bare Ru(0001), reaction Ru(tmm)(CO)3 → C7H5O3Ru* + H* (by C-H scission; Ru(tmm)(CO)3 = tricarbonyl(trimethylenemethane)ruthenium) at a full inhibitor layer of (3-aminopropyl)triethoxysilane (bound by APTES → SiC9H22NO3* + ½ H2; 1.3 per nm²), 1.57 nm² cell
functional: r²SCAN+rVV10
remark: not checked against measurements
transition-state energy (relative to the separated reactants): -0.21 eV
activation barrier (from the adsorbed state): 0.40 eV
shift of the transition-state energy by the inhibitor (inhibited less uninhibited surface, each at its best site): 3.42 eV
reaction energy (from the separated reactants to the adsorbed products): -0.96 eV

amorphous SiO2 surface bearing 4.1 OH groups per nm², tricarbonyl(trimethylenemethane)ruthenium adsorbed on a full inhibitor layer of 1,3-diisopropylimidazol-2-ylidene (bound by IiPr + H* → C9H17N2*; 0.7 per nm²), simulation cell cross-section 1.45 nm²
functional: HSE06-D3(BJ)//r²SCAN+rVV10
remark: not checked against measurements; one patch of a glass that a learned potential made; the slab has a lower form
molecular adsorption energy (negative if bound): -0.70 eV

MoO2(acac)2-exposed amorphous TiO2 (4.1 OH·nm⁻²) carrying O-MoO2(acac)* from reaction with O-H*, with Hacac released, reaction MoO2(acac)* + H2 → MoHO2* + Hacac, supercell area 1.46 nm², p_gas = 10 Pa
functional: transition-state theory on optB88-vdW//r²SCAN+rVV10
remark: not checked against measurements; a higher saddle may lie on the way; one patch of a glass that a learned potential made; the precursor's own reaction is doubtful
Arrhenius activation energy of the reaction from the adsorbed state (250 °C): 1.58 eV
log10 of the rate constant of the reaction from the adsorbed state in s⁻¹ (250 °C): -3.5
log10 of the reverse rate constant in s⁻¹ (250 °C): 7.3
log10 of the reaction probability per collision (250 °C): -18.4

pristine C54-TiSi2(001), reaction [C2H3O2]* + Hf(NMe2)4 → NMe2* + [C2H3O2]Hf(NMe2)3* (Hf(NMe2)4 = tetrakis(dimethylamido)hafnium) at a full inhibitor layer of acetic acid (bound by AcOH → C2H3O2* + H*; 3.2 per nm²), less one molecule per cell,, supercell area 1.57 nm², p_gas = 10 Pa
functional: transition-state theory on optB88-vdW//r²SCAN+rVV10
remark: not checked against measurements; an unconfirmed saddle; the product can fall back, so it assumes a further step that takes 1 s; the slab has a lower form; with estimated vibrations
log10 of the net rate per site in s⁻¹, ignoring competing reactions (150 °C): -10.6
log10 of the net rate per site in s⁻¹, ignoring competing reactions (250 °C): -8.3

hydrogen-terminated 4H-SiC(0001) surface with one H bonded to each topmost Si, reaction Si-H* + MoCl5 → Si-Cl* + MoHCl4, supercell area 0.98 nm², p_gas = 10 Pa
functional: transition-state theory on r²SCAN+rVV10
remark: this method missed its lab check on sticking probabilities; on the hexagonally stacked one of this polytype's two terraces
log10 of the net rate per site in s⁻¹, ignoring competing reactions (150 °C): -14.4
log10 of the net rate per site in s⁻¹, ignoring competing reactions (250 °C): -11.8
log10 of the net rate per site in s⁻¹, ignoring competing reactions (350 °C): -10.1
log10 of the net rate per site in s⁻¹, ignoring competing reactions (450 °C): -8.7

AlN(0001), with NH2 on three in four of the top Al atoms and NH3 on the rest, carrying the product of Mo(MeCp)(CO)2(NO) → Mo(MeCp)(CO)(NO)* + CO, reaction Mo(MeCp)(CO)(NO)* + H2 → Mo(MeCp)(CO)(NO)(H2) (which leaves the surface), 1.00 nm² cell
functional: rev-vdW-DF2//r²SCAN+rVV10
remark: not checked against measurements; the polar slab has an unscreened field
activation barrier (from the adsorbed state): 0.84 eV
transition-state energy (relative to the separated reactants): 0.74 eV
reaction energy (from the separated reactants to the adsorbed products): -0.03 eV
reaction energy (from the separated reactants to the separated products): 0.48 eV
desorption energy of the gaseous product: 0.51 eV

amorphous Al2O3 with 7.2 OH/nm² after Ru(chd)(CO)3 → Ru(chd)(CO)2* + CO, reaction Ru(chd)(CO)2* + H2 → RuH(CO)2(chd·H)* (and then RuC8H10O2 leaves to the gas), supercell area 1.11 nm², p_gas = 10 Pa
functional: transition-state theory on HSE06-D3(BJ)//r²SCAN+rVV10
remark: not checked against measurements; an upper limit; one patch of a glass that a learned potential made; the path runs on past a lower product; the saddle covers only part of the step; the saddle may be that of another motion; the slab has a lower form; with estimated vibrations
log10 of the net rate per site in s⁻¹, ignoring competing reactions (150 °C): -9.5
log10 of the net rate per site in s⁻¹, ignoring competing reactions (250 °C): -6.1
log10 of the net rate per site in s⁻¹, ignoring competing reactions (350 °C): -3.9
log10 of the net rate per site in s⁻¹, ignoring competing reactions (450 °C): -2.3

Mo native oxide, modeled as a-MoO3 with 4.1 OH/nm², reaction C2H3O2* + H2 → AcOH + H* at a full inhibitor layer of acetic acid (bound by AcOH + OH* → C2H3O2* + H2O; 4.1 per nm²), supercell area 1.46 nm², p_gas = 10 Pa
functional: transition-state theory on optB88-vdW//r²SCAN+rVV10
remark: r2SCAN+rVV10 missed its lab check on layers' densities and losses; an upper limit; from a constrained structure, not a true saddle; one patch of a glass that a learned potential made; the loss may only thin the layer; the reference surface relaxed to a lower form; with estimated vibrations
log10 of the net rate per site in s⁻¹, ignoring competing reactions (150 °C): -13.0
log10 of the net rate per site in s⁻¹, ignoring competing reactions (250 °C): -9.8
log10 of the net rate per site in s⁻¹, ignoring competing reactions (350 °C): -7.6
log10 of the net rate per site in s⁻¹, ignoring competing reactions (450 °C): -5.9